| formula | system | functional | remark | result |
|---|---|---|---|---|
| glassy InGaZnO4 | O atom (neighbours Ga at 1.87 Å (which has 4 O), In at 2.09 Å (6 O), In at 2.13 Å (5 O), Zn at 2.31 Å (5 O)), 1 eV broadening applied, energies calibrated with the experimental ZnO peak, for defect-free quenched realization 7 after reorganising to a lower-energy structure | r²SCAN with half a core hole | such values missed their lab check; a learned potential made the glass | oxygen K-edge photoabsorption onset (defined by σ reaching 0.25 Mb) 532.28 eV; centroid energy of the O K-edge absorption spectrum between 528 and 548 eV 538.85 eV; O K-edge XAS peak position (1st of 2 peaks) 534.0 eV; O K-edge absorption peak energy (2nd of 2 peaks) 538.4 eV |
| amorphous oxide with a metal composition of In:Ga:Zn = 1:3:2 | O atom (neighbours Ga at 1.88 Å (which has 5 O), Zn at 1.91 Å (4 O), Ga at 2.00 Å (5 O), In at 2.19 Å (6 O)), quenched sample no. 3, free of defects, convolved with a 1 eV broadening function, energies calibrated on the observed peak of ZnO | LAK with a full core hole on r²SCAN geometries | such values missed their lab check; a learned potential made the glass | oxygen K-edge photoabsorption onset (defined by σ reaching 0.25 Mb) 532.99 eV; centroid energy of the O K-edge absorption spectrum between 528 and 548 eV 538.99 eV; O K-edge XAS peak position (1st of 2 peaks) 535.2 eV; O K-edge absorption peak energy (2nd of 2 peaks) 541.1 eV |
| amorphous indium gallium oxide with an atomic In:Ga ratio of 3:1 | O atom (neighbours In at 2.11 Å (which has 5 O), In at 2.12 Å (6 O), In at 2.21 Å (6 O), In at 2.45 Å (6 O)), quenched sample no. 2, free of defects, convolved with a 1 eV broadening function, energies calibrated on the observed peak of ZnO | r²SCAN with a full core hole | such values missed their lab check; a learned potential made the glass | oxygen K-edge photoabsorption onset (defined by σ reaching 0.25 Mb) 531.44 eV; centroid energy of the O K-edge absorption spectrum between 528 and 548 eV 538.15 eV; O K-edge XAS peak position (1st of 2 peaks) 533.2 eV; O K-edge absorption peak energy (2nd of 2 peaks) 539.2 eV |
| amorphous oxide with a metal composition of In:Ga:Zn = 5:1:6 | O atom (neighbours Zn at 1.93 Å (which has 4 O), In at 2.08 Å (5 O), In at 2.19 Å (6 O)), quenched sample no. 3, free of defects, convolved with a 1 eV broadening function, energies calibrated on the observed peak of ZnO | LAK with a full core hole on r²SCAN geometries | such values missed their lab check; a learned potential made the glass | oxygen K-edge photoabsorption onset (defined by σ reaching 0.25 Mb) 530.59 eV; centroid energy of the O K-edge absorption spectrum between 528 and 548 eV 538.35 eV; O K-edge XAS peak position (1st of 4 peaks) 531.9 eV; O K-edge absorption peak energy (2nd of 4 peaks) 534.0 eV; hν at O K-edge XAS peak 3 of 4 537.2 eV; photon energy of the 4th of 4 absorption maxima at the oxygen K edge 547.0 eV |
| amorphous In-Ga-Zn oxide (In:Ga:Zn = 3:1:2) | O atom (neighbours Zn at 1.97 Å (which has 4 O), Zn at 2.02 Å (4 O), In at 2.08 Å (5 O), Zn at 2.10 Å (5 O); 2.47 Å from the defect) at an O vacancy (charge +2; the missing O was bonded to 2 In and 2 Zn; nearest metals Zn at 2.1 Å, In at 2.4 Å, In at 2.5 Å, Zn at 2.5 Å and In at 3.2 Å), 1 eV broadening, energy scale calibrated to ZnO's measured peak | r²SCAN with a full core hole | such values missed their lab check; a learned potential made the glass | oxygen K-edge photoabsorption onset (defined by σ reaching 0.25 Mb) 531.52 eV; centroid energy of the O K-edge absorption spectrum between 528 and 548 eV 538.73 eV; O K-edge XAS peak position (1st of 3 peaks) 533.9 eV; O K-edge absorption peak energy (2nd of 3 peaks) 538.2 eV; hν at O K-edge XAS peak 3 of 3 544.6 eV |
| amorphous oxide with a metal composition of In:Ga:Zn = 2:1:2 | O atom (neighbours Ga at 1.80 Å (which has 4 O), In at 2.11 Å (5 O), In at 2.17 Å (5 O); 1.6 Å from the defect) at an O vacancy (charge +2; the missing O was bonded to 2 In, 1 Ga and 1 Zn; nearest metals Zn at 2.0 Å, Ga at 2.4 Å, In at 2.4 Å, In at 2.4 Å and Zn at 3.2 Å), 1 eV smearing, energy calibration from the experimental ZnO peak position | LAK with a full core hole on r²SCAN geometries | such values missed their lab check; a learned potential made the glass; includes a lasting rearrangement of the glass | oxygen K-edge photoabsorption onset (defined by σ reaching 0.25 Mb) 531.88 eV; centroid energy of the O K-edge absorption spectrum between 528 and 548 eV 538.71 eV; O K-edge XAS peak position (1st of 4 peaks) 533.5 eV; O K-edge absorption peak energy (2nd of 4 peaks) 535.7 eV; hν at O K-edge XAS peak 3 of 4 541.0 eV; photon energy of the 4th of 4 absorption maxima at the oxygen K edge 546.1 eV |
| amorphous oxide with a metal composition of In:Ga:Zn = 3:1:1 | O atom (neighbours In at 2.07 Å (which has 5 O), In at 2.07 Å (5 O), In at 2.08 Å (6 O)), quenched sample no. 2, free of defects, convolved with a 1 eV broadening function, energies calibrated on the observed peak of ZnO | r²SCAN with half a core hole | such values missed their lab check; a learned potential made the glass | oxygen K-edge photoabsorption onset (defined by σ reaching 0.25 Mb) 531.10 eV; centroid energy of the O K-edge absorption spectrum between 528 and 548 eV 538.43 eV; O K-edge XAS peak position (1st of 2 peaks) 533.6 eV; O K-edge absorption peak energy (2nd of 2 peaks) 540.2 eV |
| amorphous oxide with a metal composition of In:Ga:Zn = 1:1:4 | O atom (neighbours Zn at 1.89 Å (which has 4 O), Zn at 1.99 Å (4 O), Zn at 2.03 Å (4 O), Zn at 2.08 Å (4 O)), quenched sample no. 4, free of defects, convolved with a 1 eV broadening function, energies calibrated on the observed peak of ZnO | r²SCAN with half a core hole | such values missed their lab check; a learned potential made the glass | oxygen K-edge photoabsorption onset (defined by σ reaching 0.25 Mb) 532.06 eV; centroid energy of the O K-edge absorption spectrum between 528 and 548 eV 538.71 eV; O K-edge XAS peak position (1st of 3 peaks) 535.8 eV; O K-edge absorption peak energy (2nd of 3 peaks) 541.0 eV; hν at O K-edge XAS peak 3 of 3 547.3 eV |